Simulation summary

We ran r2SCAN+rVV10 on chlorotrimethylsilane adsorbed on methyl-terminated amorphous SiO2 with residual OH (2.8 Si-CH3 and 1.4 OH per nm²), a model of SiOCH (supercell area of 1.45 nm²) (remark: not checked against measurements; one patch of a glass that a learned potential made; the slab may have a lower form) and found that its molecular adsorption energy (negative if bound) is -0.61 eV.
When RuO4 adsorbed on a full inhibitor layer of butanal (bound by butanal → C4H8O*; 0.9 per nm²) on amorphous Si3N4 with 4.3×10¹⁴ cm⁻² NH2 and 4.3×10¹⁴ cm⁻² NH (supercell area of 1.16 nm²) is calculated with r2SCAN+rVV10 (remark: not checked against measurements; one patch of a glass that a learned potential made; the slab has a lower form), the molecular adsorption energy (negative if bound) is -0.80 eV.
When MoF6 adsorbed on bare Ru(0001) (1.01 nm² cell) is calculated with r2SCAN+rVV10, the molecular adsorption energy (negative if bound) is -2.33 eV.
When tricarbonyl(2,3-dimethylbutadiene)ruthenium adsorbed on a full inhibitor layer of trimethoxy(propyl)silane (bound by Si(nPr)(OMe)3 → SiC5H13O2* + CH3O*; 1.7 per nm²), less one molecule per cell, on bare TiN(100) (1.78 nm² cell) is calculated with r2SCAN+rVV10 (remark: not checked against measurements), the molecular adsorption energy (negative if bound) is -1.71 eV.
We ran RPBE//r2SCAN+rVV10 on (dimethylamino)trimethylsilane adsorbed on clean (110) surface of copper (supercell area of 1.08 nm²) (remark: not checked against measurements) and found that its molecular adsorption energy (negative if bound) is 0.55 eV.
When HfI4 adsorbed on a full inhibitor layer of bis(dimethylamino)dimethylsilane (bound by SiMe2(NMe2)2 → SiC4H12N* + C2H6N*; 1.3 per nm²), less one molecule per cell, on clean (110) surface of tungsten (supercell area of 1.48 nm²) is calculated with optB88-vdW//r2SCAN+rVV10 (remark: not checked against measurements), the molecular adsorption energy (negative if bound) is -3.80 eV.
We ran r2SCAN+rVV10 on tricarbonyl(trimethylenemethane)ruthenium adsorbed on a full inhibitor layer of butanal (bound by butanal → C4H7O* + ½ H2; 5.9 per nm²) on clean (110) surface of molybdenum (supercell area of 1.54 nm²) (remark: not checked against measurements) and found that its molecular adsorption energy (negative if bound) is -0.49 eV.
We ran rev-vdW-DF2//r2SCAN+rVV10 on isopropanol adsorbed on amorphous Al2O3 film surface with an areal OH density of 7.2/nm² (supercell area of 1.11 nm²) (remark: not checked against measurements; one patch of a glass that a learned potential made; the slab has a lower form) and found that its molecular adsorption energy (negative if bound) is -1.11 eV.